Calculated properties

When an interstitial Ta atom (Ta_i) in zincblende cadmium monosulfide (space group No. 216) is calculated with DD-RSH-CAM (remark: a lower state may be missing; this method missed its lab check on levels), the free-to-bound emission linewidth at 300 K (hole capture in charge state +3) is 0.48 eV.
We ran DFT-HSE06 on Hf-site Mo (MoHf) in m-hafnium(IV) oxide and found that its emission linewidth at 300 K for electron capture by the +1 charge state is 0.73 eV.
When interstitial Ta in zinc-blende GaAs (space group F-43m) is calculated with DFT-HSE06 (remark: a lower state may be missing; this method missed its lab check on levels), the free-to-bound emission linewidth at 300 K (hole capture in charge state +1) is 0.26 eV.
We ran DD-RSH-CAM on Zr-site B (BZr) in ordered Hf0.5Zr0.5O2 (space group No. 65) (remark: this method missed its lab check on levels) and found that its emission linewidth at 300 K for electron capture by the 0 charge state is 0.85 eV.
When Nb on Y's site in cubic Y2O3 (space group Ia-3) (on the 8a site with 6 O neighbours at a mean 2.28 Å) is calculated with DD-RSH-CAM, the free-to-bound emission linewidth at 300 K (hole capture in charge state +1) is 0.74 eV.
When Co on B's site in zinc-blende BP (space group F-43m) is calculated with DD-RSH-CAM (remark: this method missed its lab check on levels), the emission linewidth at 300 K for electron capture by the 0 charge state is 0.25 eV.
When an interstitial Mo atom (Mo_i) in gallium(III) antimonide-I is calculated with DD-RSH-CAM (remark: an unsure finite-size correction; a lower state may be missing; this method missed its lab check on levels), the emission linewidth at 300 K for electron capture by the +1 charge state is 0.18 eV.
When an interstitial Ta atom (Ta_i) in rhombohedral lithium metaniobate (space group No. 161) is calculated with DD-RSH-CAM (remark: a lower state may be missing; an unsure finite-size correction; the guest may have taken a host atom's site; this method missed its lab check on levels), the free-to-bound emission linewidth at 300 K (hole capture in charge state +4) is 0.70 eV.